* Mg3Ca in No. 194, (10-11) surface, 15.7 Å thick layer: DFT (r2SCAN) surface energy 0.70 J/m2